Simulation summary

Hf2Pd9Bi (P4/mmm); r²SCAN; interband imaginary permittivity ε″ at 3 eV: 20; interband imaginary permittivity ε″ at 5 eV: 7.7
calcium ruthenium gallium boride CaRu$_2$Ga$_2$B (#123); r²SCAN; Ca-site V$_{zz}$: -2.63 ×10²¹ V/m²; calcium electric field gradient (EFG) asymmetry parameter: 0.00; Ca quadrupolar coupling magnitude: 2.60 MHz; Ca NQR frequency ν$_{NQR}$ (highest line): 0.556 MHz; Ru-site V$_{zz}$: 8.01 ×10²¹ V/m²; ruthenium electric field gradient (EFG) asymmetry parameter: 0.86
Pd-Cu-Au compound Pd$_4$CuAu (#123); r²SCAN; average Bader volume per Pd atom: 15.2 Å3; average Bader volume per Cu atom: 10.9 Å3; average Bader volume per Au atom: 16.9 Å3
AcAuSbH (#156); r²SCAN; bulk modulus K: 71 GPa
ordered Zr$_{0.25}$Ti$_{0.75}$Zn$_2$ (#156); r²SCAN; ρλ product along the least favorable axis: 20.1 ×10⁻¹⁶ Ω m²; spin polarisation of the current: -5 %
ordered Sr$_2$CuW$_{0.5}$Mo$_{0.5}$O$_6$ (#83); r2SCAN+U; per-atom electron population of the occupied Cu(3d) states: 9.1; occupied Cu 3d band center relative to the valence band maximum: -3.46 eV; per-atom electron population of the occupied W(5d) states: 3.0; occupied W 5d band center relative to the valence band maximum: -4.59 eV; per-atom electron population of the occupied Mo(4d) states: 3.3; occupied Mo 4d band center relative to the valence band maximum: -4.63 eV
yttrium platinum fluoride YPtF$_7$ (#14); r²SCAN; first-order pressure coefficient of the electronic gap: 30.8 meV/GPa; calculated hydrostatic deformation potential of the gap (dE_g/dlnV): -1.68 eV; calculated direct-gap volume deformation potential a$_V$: -1.96 eV; incompressibility K: 54.7 GPa
strontium silver fluoride SrAg$_2$F$_4$ (#65); HSE; calculated min. direct gap: 2.93 eV; calculated band gap in the presence of spin-orbit coupling: 2.84 eV; calculated minimum vertical band gap in the presence of SOC: 2.85 eV